DFT results

When atomic N on the stepped Ru(10-15) surface (9.9 N/nm² adlayer (10 per cell), weakest-bound atom in its most stable position, in the presence of the other adatoms) is calculated with rev-vdW-DF2 (remark: metastable, as a structure with two adatoms bonded lies lower), the largest displacement of a host atom (in the cell, from all its N atoms together) is 0.32 Å and the strain energy of the host lattice (in the cell, from all its N atoms together) is 2.31 eV.

When the transition state for diffusion of S into the Si-terminated hexagonal MoSi2(10-11) surface (θ_S = 1.4 atoms/nm², between the lowest surface minimum and the lowest subsurface minimum at depth ≤ 2.15 Å) is calculated with rev-vdW-DF2 (remark: the saddle leads to a state with a displaced host atom), the largest displacement of a host atom is 1.69 Å and the strain energy of the host lattice is 3.79 eV.

When N/RuAl(110) (Al–Ru-terminated surface) (5.3 N/nm² adlayer (4 per cell), weakest-bound atom in its most stable position, in the presence of the other adatoms) is calculated with rev-vdW-DF2, the largest displacement of a host atom (in the cell, from all its N atoms together) is 0.25 Å and the strain energy of the host lattice (in the cell, from all its N atoms together) is 1.07 eV.

When atomic F on the Si-terminated C49-TiSi2(021) surface (axes a < c < b, 1.2 F atoms/nm², most stable site) is calculated with rev-vdW-DF2 (remark: the real surface would probably be partly covered by its own adatoms), the largest displacement of a host atom is 0.31 Å and the strain energy of the host lattice is 0.19 eV.

We ran rev-vdW-DF2 on the TS geometry for migration of atomic fluorine into the NiSi2(111) surface terminated by Si (the least strongly bound of 9.8 F/nm² adsorbed atoms (5 per cell), the others staying on the surface, on the path between its preferred site in the top 2.58 Å and its preferred site 2.58 to 5.16 Å below the surface) (remark: a whole plane shifted sideways, so it may depend on the slab's size) and found that its largest displacement of a host atom (in the cell, from all its F atoms together) is 1.09 Å and its strain energy of the host lattice (in the cell, from all its F atoms together) is 3.47 eV.